Simulation summary

We ran LDA on BeNaAgSiSe4 (I-4) and found that its electron effective mass m* is 0.16 m₀.

We ran PBEsol on tetragonal YZrIr$_2$Al intermetallic (I-4m2) (remark: without LO-TO splitting) and found that its highest-frequency Γ mode without LO–TO splitting is 340 1/cm.

We ran HSE06 on tetragonal Ta$_4$WNb intermetallic (P4/mmm) (remark: doubtful: it includes the strain energy of another functional's geometry) and found that its ΔH$_f$ is -0.04 eV atom⁻¹.

When tetragonal HfPd$_2$Cu intermetallic (P4/mmm) is calculated with PBEsol, the ΔH$_f$ is -0.51 eV atom⁻¹.